DFT results

When SiMnSe$_{4}$ in C2/m is calculated with r2SCAN+rVV10, the ΔE$_{f}$ is -0.6 eV per atom.